compound, space group, functional, result
Au2Cl3, No. 43, r²SCAN+rVV10, formation energy -0.29 eV/atom
Hf3V2Ga6, Pmmn, r²SCAN, magnitude of m_s(V) with SOC 1.55 Bohr magnetons
MnLaO4, No. 141, r²SCAN+U shifted to the HSE06 gap, static index of refraction (electronic only) 2.06; optical dielectric constant 4.25; RI at 589 nm 2.14; birefringence Δn at long wavelengths 0.178; optical birefringence at 589 nm 0.213; V-number 16
GaCuKF6, No. 14, HSE06, theoretical electronic band gap 4.94 eV
BiLa3NSe, No. 11, r²SCAN+rVV10, imaginary part of the interband dielectric function at 0.5 eV 14; imaginary part of the interband dielectric function at 0.75 eV 8.0; imaginary part of the interband dielectric function at 1 eV 5.7; imaginary part of the interband dielectric function at 1.25 eV 4.0; imaginary part of the interband dielectric function at 1.5 eV 4.5; imaginary part of the interband dielectric function at 2 eV 6.4
Zn2La3Ge, No. 164, r²SCAN, CIE L* 80; a* 3; CIE 1976 b* coordinate 2; chroma in the CIE L*a*b* colour space 4
Fe7CoSr7BaO24, No. 160, r²SCAN+U, formation energy -2.18 eV/atom
SnIrS3, P21/m, r²SCAN+rVV10, reflectivity at 450 nm 37 %; reflectivity at 550 nm 40 %; reflectivity at 633 nm 45 %; reflectivity at 650 nm 45 %
KPdCmO3, No. 12, r²SCAN, m_e*[010] 0.19 m0; conduction-band effective mass along a 9.6 m0; out-of-plane (⊥ ab) electron effective mass m* 37 m0
BaYMg2Au4, R-3m, r²SCAN, imaginary part of the interband dielectric function at 0.5 eV 81; imaginary part of the interband dielectric function at 0.75 eV 39; imaginary part of the interband dielectric function at 1 eV 25; imaginary part of the interband dielectric function at 1.25 eV 18; imaginary part of the interband dielectric function at 1.5 eV 12; imaginary part of the interband dielectric function at 2 eV 11
NbF4, I4/mmm, r²SCAN+rVV10, pressure derivative of the band gap -64.3 meV/GPa; theoretical volume deformation potential of the band gap a_V 2.34 eV; theoretical volume deformation potential of the minimum direct band gap 1.68 eV; logarithmic derivative of the magnetic moment with respect to volume 0.19; bulk modulus −V(∂P/∂V) 36.4 GPa
NiCu2PS4, No. 82, HSE06, theoretical electronic band gap 1.42 eV
ReY6O12, No. 148, r²SCAN, hole effective mass in the ab plane 28 m0; m_h* (∥ c) 6.0 m0
BaGaGe, P63/mmc, r²SCAN, "resistivity × MFP, worst axis 46.4 ×10⁻¹⁶ Ω m²"
RuRaF6, No. 166, r²SCAN shifted to the HSE06 gap, theoretical blueshift of the absorption onset from the bandgap 0.07 eV; direct absorption onset at α = 10 μm⁻¹ 6.10 eV; α at 589 nm (direct transitions only) 0.00 per μm; maximum theoretical PV efficiency for a 0.5-micrometer-thick absorber (direct absorption only) 3.3 %
Rb2TlRhBr6, Fm-3m, r²SCAN+rVV10 shifted to the HSE06 gap, α at 589 nm (direct transitions only) 13 per μm; maximum theoretical PV efficiency for a 0.5-micrometer-thick absorber (direct absorption only) 23.3 %